Simulation summary

H/Si(001)-(2×1) surface, reaction Ga(CH3)3(g) + H* → Ga(CH3)2* + CH4(g) (exchange with a surface group; the two bonds swap partners) at a surface Si atom, 2.36 nm² cell / HSE06-D3(BJ)//r2SCAN+rVV10 with a CCSD(T) cluster correction (remark: not checked against measurements) / E(pre-reaction complex) − E(surface) − E(gas-phase reactant): -0.51 eV / reaction energy from separated reactants to separated products: -0.96 eV / ΔE_rxn from separated reactants to products still adsorbed on the surface: -1.14 eV / gaseous product desorption energy: 0.18 eV
OH-terminated SiO2(101) (α-cristobalite, single silanols, 4.9 OH nm⁻²), etch step (*O)SiF3 + HF(g) → *OH + SiF4(g) (HF breaking the last Si-O back bond), 1.63 nm² cell / HSE06-D3(BJ)//r2SCAN+rVV10 with a CCSD(T) cluster correction (remark: not checked against measurements) / E_ads = E(surface + reactant) − E(surface) − E(reactant): -0.55 eV / reaction energy from separated reactants to separated products: 0.04 eV / E(adsorbed products) − E(separated reactants): -0.28 eV / desorption energy of the gas-phase product: 0.32 eV